First-principles data

We ran r2SCAN+rVV10 on a ferroelectric Pca2_1 Hf0.5Zr0.5O2(001) film sandwiched between Mo(110) electrodes under short-circuit conditions (8 cation planes thick, ordered alloy, bcc Mo strained to fit the film, single domain, polarization counted from cubic fluorite, with Ge in place of all the outermost cations at its top interface, at the bottom electrode) (remark: this method missed its lab check; an interface reacted; includes any change in the interface's bonding) and found that its Δφ_Bn on switching P from pointing toward the electrode to pointing away from it is 0.05 eV and its effective screening length of the electrodes is 0.005 Å. When a ferroelectric Pca2_1 Hf0.5Zr0.5O2(111) film sandwiched between Ru(0001) electrodes under short-circuit conditions (6 cation planes thick, ordered alloy, hcp Ru strained to fit the film, single domain, polarization counted from cubic fluorite, with Ga in place of all the outermost cations and 1/2 O removed for each outermost cation at its top interface, at the bottom electrode) is calculated with PBEsol with a finer k-mesh on r2SCAN+rVV10 geometries (remark: the same calculation in r2SCAN+rVV10 missed its lab check; an interface reacted; includes any change in the interface's bonding), the Δφ_Bn on switching P from pointing toward the electrode to pointing away from it is -0.13 eV. We ran TASK on r2SCAN+rVV10 geometries on a shorted capacitor of polar (Pca21) ZrO2 (001) between W(110) electrodes (8 cation planes thick, bcc W strained to fit the film, abrupt single-domain model, polarization counted from cubic fluorite, with 1/2 O removed and 1/2 N added for each outermost cation at its top interface, at the top electrode) (remark: the same calculation in r2SCAN+rVV10 missed its lab check; includes any change in the interface's bonding) and found that its Δφ_Bn on switching P from pointing toward the electrode to pointing away from it is 0.14 eV.